{"compound": "amorphous InGaZnO4 (cooled at 3 K/ps)", "system": "Ga atom (bonded to 4 O; 2.53 Å from the defect) at interstitial H (charge -1; as a hydroxyl; nearest metals Ga at 2.4 Å, Zn at 2.5 Å, Ga at 2.5 Å, Zn at 2.7 Å and Zn at 2.8 Å)", "method": "HSE06 on r2SCAN geometries", "remark": "such values missed their lab check; a learned potential made the glass; it may ionize in a larger cell; metals trap two of the electrons, and in HSE06 such forms are almost never as stable as charge +1; includes a lasting rearrangement of the glass", "⁷¹Ga quadrupolar coupling constant C_Q [MHz]": -18.7}